Task: estimate the PET-OMat-S (machine-learned potential) result for triclinic Al5 As5 Ga1 Se1 (P1, No. 1).
Answer: Hill shear modulus 44.32 GPa, polycrystalline Young's modulus (Hill) 111.7 GPa, Poisson's ratio (Hill) 0.260, longitudinal sound speed in the polycrystalline material 5.345 km/s, aggregate shear-wave velocity V_S 3.043 km/s and θ_D^el 377.2 K

Task: estimate the PBEsol result for orthorhombic Ti-V-Ag compound Ti5VAg8 (Cmmm, No. 65) (+2.4% biaxial strain in the (001) plane, other dimensions held) (remark: not the ground state).
Answer: near-Fermi-level density of states (DOS, window half-width ≈ 0.4 eV) 0.770 states/eV per atom, spin polarization near the Fermi level 14.82 %, maximum site-projected spin moment 2.127 Bohr magnetons, E_strain 17.19 meV atom⁻¹ and mean in-plane stress σ_∥ (positive = tensile) 6.524 GPa